Calculated properties

Calculations on VNiPt6 (P4/mmm, #123) with r²SCAN yield a V 3d orbital occupancy per atom of 3.7, a mean energy of the filled vanadium 3d states measured from the Fermi level of -2.47 eV, a Ni 3d orbital occupancy per atom of 8.7, a mean energy of the filled nickel 3d states measured from the Fermi level of -1.89 eV, a Pt 5d orbital occupancy per atom of 8.9 and a mean energy of the filled platinum 5d states measured from the Fermi level of -3.79 eV.

With r²SCAN, we obtain for Ba3SrZn8 (P3m1, #156) a Ba 5p orbital occupancy per atom of 6.0, a mean energy of the filled barium 5p states measured from the Fermi level of -14.00 eV, a Zn 3d orbital occupancy per atom of 10 and a mean energy of the filled zinc 3d states measured from the Fermi level of -7.28 eV.

Calculations on C19H14Cl2O2 (P-1, #2) with r²SCAN+rVV10 yield a Cl 3p orbital occupancy per atom of 5.1 and a VBM-referenced center of mass of the occupied Cl 3p partial DOS of -3.38 eV.

Calculations on hafnium silicon telluride (P4/nmm, #129) with r²SCAN+rVV10 yield a Hf 5d orbital occupancy per atom of 3.1, a mean energy of the filled hafnium 5d states measured from the Fermi level of -2.94 eV, a Si 3p orbital occupancy per atom of 2.8, a Te 5s orbital occupancy per atom of 1.7, a mean energy of the filled tellurium 5s states measured from the Fermi level of -11.59 eV and a Te 5p orbital occupancy per atom of 4.3.